Formula  Case  Functional  Remark  Minimum bond length from adsorbed-species boron to surface molybdenum [Å]  Minimum bond length from adsorbed-species hydrogen to surface molybdenum [Å]  Longest intra-adsorbate B-H bond length [Å]
BH2 adsorbed on Mo(110) precovered with 7.1 F per nm²  1.12 nm² cell  rev-vdW-DF2  the layer rearranges into a higher form than its reference, and a lower one may exist  2.15  2.08  1.25